Calculated properties

HSE06 on r²SCAN geometries run on amorphous InGaZnO4 of low density (4.75 g/cm³), O atom (bonded to 1 In and 2 Zn at 1.89 to 2.07 Å), defect-free, quenched sample 7 (remark: such values missed their lab check; a learned potential made the glass; the sign means little, as η is near 1) finished: oxygen-17 quadrupolar coupling C_Q = -3.30 MHz
r2SCAN run on amorphous phase of In-Ga-Zn-O with 4:2:3 cation stoichiometry, O atom (bonded to 2 In, 1 Ga and 1 Zn at 1.92 to 2.30 Å), defect-free, melt-quenched sample 2 (remark: such values missed their lab check; a learned potential made the glass) finished: oxygen-17 quadrupolar coupling C_Q = -2.66 MHz, asymmetry parameter of the nuclear quadrupole interaction = 0.59
r²SCAN with semicore states run on amorphous phase of In-Ga-Zn-O with 5:1:3 cation stoichiometry, O atom (bonded to 1 Ga and 2 Zn at 1.84 to 1.95 Å), defect-free, melt-quenched sample 3 (remark: such values missed their lab check; a learned potential made the glass) finished: oxygen-17 quadrupolar coupling C_Q = 4.30 MHz
HSE06 on r²SCAN geometries run on amorphous phase of In-Ga-Zn-O with 2:2:1 cation stoichiometry, O atom (bonded to 3 In and 1 Zn; to 3 In without the defect; 3.26 Å from the defect) at interstitial H (charge +1; as a hydroxyl; nearest metals In at 2.4 Å, In at 2.6 Å, Ga at 2.7 Å, In at 3.1 Å and In at 3.3 Å) (remark: such values missed their lab check; a learned potential made the glass; includes a lasting rearrangement of the glass) finished: oxygen-17 quadrupolar coupling C_Q = -2.60 MHz
LAK on r²SCAN geometries run on amorphous phase of In-Ga-Zn-O with 1:3:2 cation stoichiometry, O atom (bonded to 2 In, 1 Ga and 1 Zn; 3.35 Å from the defect) at interstitial H (charge -1; as H on metal; nearest metals Zn at 1.6 Å, In at 2.1 Å, Ga at 2.4 Å, Ga at 3.1 Å and Ga at 3.2 Å) (remark: such values missed their lab check; a learned potential made the glass; usually not the lowest form at this charge; includes a lasting rearrangement of the glass; the sign means little, as η is near 1) finished: oxygen-17 quadrupolar coupling C_Q = -3.76 MHz
r2SCAN run on amorphous phase of In-Ga-Zn-O with 4:1:1 cation stoichiometry, O atom (bonded to 4 In at 2.12 to 2.20 Å), defect-free, melt-quenched sample 1 (remark: such values missed their lab check; a learned potential made the glass) finished: oxygen-17 quadrupolar coupling C_Q = -1.39 MHz, asymmetry parameter of the nuclear quadrupole interaction = 0.66
r2SCAN run on amorphous phase of In-Ga-Zn-O with 3:1:2 cation stoichiometry, O atom (bonded to 3 In and 1 Zn at 1.95 to 2.25 Å), defect-free, melt-quenched sample 2 (remark: such values missed their lab check; a learned potential made the glass) finished: oxygen-17 quadrupolar coupling C_Q = -1.85 MHz, asymmetry parameter of the nuclear quadrupole interaction = 0.58
HSE06 on r²SCAN geometries run on a-In-Zn-O (cation ratio In:Zn = 1:2), O atom (bonded to 2 In and 1 Zn; 3.94 Å from the defect) at an O vacancy (charge +2; the missing O was bonded to 4 In; nearest metals In at 2.1 Å, In at 2.2 Å, In at 2.4 Å, In at 2.8 Å and Zn at 3.0 Å) (remark: such values missed their lab check; a learned potential made the glass; includes a lasting rearrangement of the glass) finished: oxygen-17 quadrupolar coupling C_Q = 4.95 MHz
r2SCAN run on amorphous phase of In-Ga-Zn-O with 1:1:2 cation stoichiometry, O atom (bonded to 2 In, 1 Ga and 1 Zn; to 1 In, 1 Ga and 1 Zn without the defect; 3.69 Å from the defect) at an O vacancy (charge +2; the missing O was bonded to 1 In, 1 Ga and 2 Zn; nearest metals Zn at 2.4 Å, Zn at 2.4 Å, Ga at 2.6 Å, Zn at 3.3 Å and Ga at 3.4 Å) (remark: such values missed their lab check; a learned potential made the glass; includes a lasting rearrangement of the glass) finished: oxygen-17 quadrupolar coupling C_Q = -2.00 MHz, asymmetry parameter of the nuclear quadrupole interaction = 0.37
HSE06 on r²SCAN geometries run on a-In₂O₃, O atom (bonded to 4 In at 2.12 to 2.24 Å), defect-free, melt-quenched sample 3 (remark: such values missed their lab check; a learned potential made the glass) finished: oxygen-17 quadrupolar coupling C_Q = 2.67 MHz
HSE06 on r²SCAN geometries run on amorphous phase of In-Ga-Zn-O with 2:1:2 cation stoichiometry, O atom (bonded to 1 In and 2 Ga; 3.67 Å from the defect) at interstitial H (charge +1; as a hydroxyl; nearest metals In at 2.5 Å, Ga at 2.7 Å, In at 2.7 Å, In at 2.9 Å and Ga at 2.9 Å) (remark: such values missed their lab check; a learned potential made the glass) finished: oxygen-17 quadrupolar coupling C_Q = 4.68 MHz
r2SCAN run on a-In-Ga-O (cation ratio In:Ga = 3:1), O atom (bonded to 2 In and 1 Ga at 1.93 to 2.10 Å), defect-free, melt-quenched sample 2 (remark: such values missed their lab check; a learned potential made the glass) finished: oxygen-17 quadrupolar coupling C_Q = 2.78 MHz, asymmetry parameter of the nuclear quadrupole interaction = 0.06
HSE06 on r²SCAN geometries run on a-Ga₂O₃, O atom (bonded to 3 Ga; 2.66 Å from the defect) (the higher in coupling of 2 such) at an O vacancy holding one H (charge +1; as H on metal; the missing O was bonded to 3 Ga; nearest metals Ga at 1.7 Å, Ga at 1.9 Å, Ga at 2.5 Å, Ga at 3.1 Å and Ga at 3.5 Å) (remark: such values missed their lab check; a learned potential made the glass) finished: oxygen-17 quadrupolar coupling C_Q = 4.87 MHz
HSE06 on r²SCAN geometries run on amorphous phase of In-Ga-Zn-O with 3:1:1 cation stoichiometry, O atom (bonded to 3 In and 1 Zn; 2.90 Å from the defect) at an O vacancy holding one H (charge +1; as H on metal; the missing O was bonded to 3 In and 1 Ga; nearest metals Ga at 1.7 Å, In at 2.3 Å, In at 2.6 Å, In at 2.7 Å and In at 3.3 Å) (remark: such values missed their lab check; a learned potential made the glass) finished: oxygen-17 quadrupolar coupling C_Q = 2.13 MHz
r²SCAN with semicore states run on amorphous In-Ga-Zn oxide (In:Ga:Zn = 1:4:1), O atom (bonded to 2 Ga and 1 Zn at 1.83 to 1.97 Å), defect-free, quenched sample 2 (remark: such values missed their lab check; a learned potential made the glass) finished: oxygen-17 quadrupolar coupling C_Q = 5.47 MHz
HSE06 on r²SCAN geometries run on amorphous In-Zn oxide (In:Zn = 1:3), O atom (bonded to 3 Zn; to 4 Zn without the defect; 1.67 Å from the defect) at interstitial H (charge -1; as a hydroxyl; nearest metals Zn at 2.3 Å, Zn at 2.4 Å, Zn at 2.5 Å, Zn at 2.7 Å and Zn at 2.9 Å) (remark: such values missed their lab check; a learned potential made the glass; it may ionize in a larger cell; metals trap two of the electrons, and in HSE06 such forms are almost never as stable as charge +1; includes a lasting rearrangement of the glass) finished: oxygen-17 quadrupolar coupling C_Q = 2.42 MHz
r2SCAN run on amorphous In-Ga-Zn oxide (In:Ga:Zn = 2:1:1), O atom (bonded to 3 In at 2.04 to 2.14 Å), defect-free, quenched sample 3 (remark: such values missed their lab check; a learned potential made the glass) finished: oxygen-17 quadrupolar coupling C_Q = 4.21 MHz, asymmetry parameter of the nuclear quadrupole interaction = 0.25
r2SCAN run on amorphous phase of In-Ga-Zn-O with 1:1:4 cation stoichiometry, O atom (bonded to 1 In and 3 Zn; 3.01 Å from the defect) at an O vacancy holding one H (charge +1; as H on metal; the missing O was bonded to 4 Zn; nearest metals Zn at 2.0 Å, Zn at 2.0 Å, Zn at 2.0 Å, Zn at 3.0 Å and Zn at 3.4 Å) (remark: such values missed their lab check; a learned potential made the glass) finished: oxygen-17 quadrupolar coupling C_Q = 3.70 MHz, asymmetry parameter of the nuclear quadrupole interaction = 0.37
HSE06 on r²SCAN geometries run on a-In-Zn-O (cation ratio In:Zn = 1:1), O atom (bonded to 4 In; 3.09 Å from the defect) at interstitial H (charge +1; as a hydroxyl; nearest metals In at 2.6 Å, Zn at 2.6 Å, In at 2.7 Å, In at 2.9 Å and In at 3.0 Å) (remark: such values missed their lab check; a learned potential made the glass; includes a lasting rearrangement of the glass) finished: oxygen-17 quadrupolar coupling C_Q = -2.76 MHz
LAK on r²SCAN geometries run on a-In-Zn-O (cation ratio In:Zn = 1:5), O atom (bonded to 4 Zn; 2.08 Å from the defect) at interstitial H (charge +1; as a hydroxyl; nearest metals Zn at 2.4 Å, Zn at 2.5 Å, Zn at 2.6 Å, Zn at 2.6 Å and Zn at 2.7 Å) (remark: such values missed their lab check; a learned potential made the glass; includes a lasting rearrangement of the glass) finished: oxygen-17 quadrupolar coupling C_Q = 2.45 MHz
r2SCAN run on amorphous phase of In-Ga-Zn-O with 5:1:6 cation stoichiometry, O atom (bonded to 2 In and 1 Zn; 3.16 Å from the defect) at an O vacancy (charge +2; the missing O was bonded to 1 In, 1 Ga and 2 Zn; nearest metals Zn at 2.0 Å, Ga at 2.1 Å, In at 2.3 Å, Zn at 2.8 Å and Zn at 3.0 Å) (remark: such values missed their lab check; a learned potential made the glass) finished: oxygen-17 quadrupolar coupling C_Q = 5.16 MHz, asymmetry parameter of the nuclear quadrupole interaction = 0.34
LAK on r²SCAN geometries run on amorphous In-Ga-Zn oxide (In:Ga:Zn = 2:3:1), O atom (bonded to 3 In; 3.62 Å from the defect) at interstitial H (charge -1; as H on metal; nearest metals In at 1.8 Å, Ga at 1.8 Å, Zn at 2.8 Å, Ga at 3.0 Å and In at 3.1 Å) (remark: such values missed their lab check; a learned potential made the glass; usually not the lowest form at this charge) finished: oxygen-17 quadrupolar coupling C_Q = 5.09 MHz
r2SCAN run on a-In-Ga-O (cation ratio In:Ga = 1:2), O atom (neighbours Ga at 1.85 Å (which has 4 O), Ga at 1.87 Å (4 O), Ga at 1.91 Å (4 O); 2.35 Å from the defect) at an O vacancy (charge +2; the missing O was bonded to 4 Ga; nearest metals Ga at 2.1 Å, Ga at 2.1 Å, Ga at 2.1 Å, Ga at 2.2 Å and Ga at 3.3 Å) (remark: such values missed their lab check; a learned potential made the glass) finished: oxygen-17 quadrupolar coupling C_Q = 6.63 MHz, asymmetry parameter of the nuclear quadrupole interaction = 0.38